the gas-phase reaction As(nPr)3 → As(nPr)2 + nPr was studied in PBE0-D3(BJ), where its As-C bond distance to the departing ligand in the reactant complex equals 1.972 Å, its Wiberg-Mayer bond order to the leaving group (total) equals 0.96, its inverse compliance constant of the breaking bond equals 237 N/m, its Bader fragment charge of the leaving ligand before dissociation equals -0.28 e and its electronic bond dissociation energy without fragment relaxation equals 302 kJ/mol.
the gas-phase reaction As(iPr)Cl2 → AsCl2 + iPr was studied in PBE0-D3(BJ), where its As-C bond distance to the departing ligand in the reactant complex equals 1.977 Å, its Wiberg-Mayer bond order to the leaving group (total) equals 0.92, its inverse compliance constant of the breaking bond equals 211 N/m, its Bader fragment charge of the leaving ligand before dissociation equals -0.17 e and its electronic bond dissociation energy without fragment relaxation equals 278 kJ/mol.
Within PBE0-D3(BJ), the gas-phase reaction AsMe2(CF3) → AsMe2 + CF3 is found to have an As-C bond distance to the departing ligand in the reactant complex of 2.007 Å, a Wiberg-Mayer bond order to the leaving group (total) of 0.87, an inverse compliance constant of the breaking bond of 228 N/m, a Bader fragment charge of the leaving ligand before dissociation of -0.44 e and an electronic bond dissociation energy without fragment relaxation of 295 kJ/mol.
the gas-phase reaction AsMe2(tBu) → AsMe2 + tBu was studied in PBE0-D3(BJ), where its As-C bond distance to the departing ligand in the reactant complex equals 2.005 Å, its Wiberg-Mayer bond order to the leaving group (total) equals 0.89, its inverse compliance constant of the breaking bond equals 207 N/m, its Bader fragment charge of the leaving ligand before dissociation equals -0.25 e and its electronic bond dissociation energy without fragment relaxation equals 274 kJ/mol.
Within PBE0-D3(BJ), the gas-phase reaction As(CF3)Cl2 → AsCl2 + CF3 is found to have an As-C bond distance to the departing ligand in the reactant complex of 2.036 Å, a Wiberg-Mayer bond order to the leaving group (total) of 0.83, an inverse compliance constant of the breaking bond of 206 N/m, a Bader fragment charge of the leaving ligand before dissociation of -0.34 e and an electronic bond dissociation energy without fragment relaxation of 237 kJ/mol.